Calculated properties

Calculations on the reaction O-Mo(NtBu)2(NMe2)* + H2O + H2O → O-Mo(NtBu)2(OH)* + HNMe2 + H2O (co-reactant's ligand exchange; following O-H* + Mo(NtBu)2(NMe2)2 → O-Mo(NtBu)2(NMe2)* + HNMe2; the grafted Mo is bonded to one O of the surface) on α-cristobalite SiO2(101) with 4.9 single silanols per nm² (1.63 nm² cell) with HSE06-D3(BJ)//r2SCAN+rVV10 (remark: not checked against measurements) yield a co-adsorption energy of both molecules before reaction (negative if bound) of -0.61 eV, a reaction energy (from the separated reactants to the separated products) of 0.26 eV, a reaction energy (from the separated reactants to the separated products, at the best site found) of 0.00 eV, a reaction energy (from the separated reactants to the adsorbed products, before desorption) of -1.27 eV and a desorption energy of both gaseous products of 1.53 eV.